DFT results

cadmium mercury telluride CdHg5Te6 [P1], neutral mercury-on-tellurium antisite defect (Hg_Te) (site 6 of 6), vs. pure elements, 24 atoms/cell / HSE06 (remark: doubtful: it includes the strain energy of another functional's geometry) / E_f 1.67 eV
hafnium zirconium vanadium sulfide HfZrVS6 [R3], neutral zirconium vacancy defect (Va_Zr), vs. pure elements, 36 atoms/cell / rVV10 / E_f 5.74 eV
NbPt12Al3 [P4/mmm], neutral Pt-on-Al antisite (site 2 of 2), 32-atom cell, from the pure elements / PET-MAD-S 1.6 (machine-learned potential) / E_f 2.94 eV
PtPdAuBi intermetallic [F-43m], neutral palladium vacancy defect (Vac_Pd), vs. pure elements, 32 atoms/cell / PBEsol / E_f 0.28 eV
lanthanum copper phosphide La2Cu6P3 [P31m], neutral lanthanum self-interstitial (La_i), vs. pure elements, 33 atoms/cell / HSE06 (remark: doubtful: it includes the strain energy of another functional's geometry) / E_f 4.03 eV
RuCoCu2Al6 intermetallic [P3m1], neutral aluminum-on-ruthenium antisite defect (Al_Ru), vs. pure elements, 40 atoms/cell / r2SCAN+SOC / E_f 1.59 eV
Al2InB3N6 [Cm], neutral nitrogen vacancy defect (Vac_N) (site 1 of 6), vs. pure elements, 36 atoms/cell / SevenNet-0 (machine-learned potential) / E_f 2.58 eV
ordered RuCl2.5I0.5 [Amm2], neutral xenon in an interstitial position (Xe_i), vs. pure elements, 32 atoms/cell / PET-MAD-S 1.6 (machine-learned potential) (remark: doubtful: it includes the strain energy of another functional's geometry) / E_f 2.99 eV
YAg7Al5 intermetallic [C2], neutral aluminum-on-silver antisite defect (Al_Ag) (next to 5 Ag, 5 Al and 2 Y), vs. pure elements, 26 atoms/cell / r2SCAN / E_f 0.21 eV
CoAl3 intermetallic [Cmcm], neutral aluminum vacancy defect (Vac_Al) (13-fold site), 24-atom supercell, Co-rich conditions / HSE06 (remark: doubtful: it includes the strain energy of another functional's geometry) / E_f 1.29 eV
Zr2HfS3Se3, neutral zirconium vacancy defect (Vac_Zr) (site 2 of 2) in a sheet, vs. pure elements, 27 atoms/cell / PBEsol / E_f 6.03 eV
Pd7Cu intermetallic [Fm-3m], neutral palladium vacancy defect (Vac_Pd) (next to 2 Cu and 10 Pd), 32-atom supercell, Pd-rich conditions / HSE06 (remark: doubtful: it includes the strain energy of another functional's geometry) / E_f 1.26 eV
barium magnesium aluminum germanide Ba2Mg3AlGe4 [P-4m2], neutral barium self-interstitial (Ba_i), vs. pure elements, 30 atoms/cell / HSE06 (remark: doubtful: it includes the strain energy of another functional's geometry) / E_f 3.60 eV
silver copper bismuth fluoride AgCu2BiF8 [I-4], neutral copper vacancy defect (Vac_Cu) (site 1 of 2), vs. pure elements, 24 atoms/cell / r2SCAN+D3(BJ) (remark: doubtful) / E_f 3.07 eV
spinel MnO2, neutral fluorine in an interstitial position (F_i), 24-atom supercell, O-rich conditions / LDA (remark: not the ground state; doubtful: it includes the strain energy of another functional's geometry) / E_f 1.11 eV
IrAl5 intermetallic [I4/mcm], neutral krypton in an interstitial position (Kr_i), 24-atom supercell, Ir-rich conditions / PBEsol / E_f 5.86 eV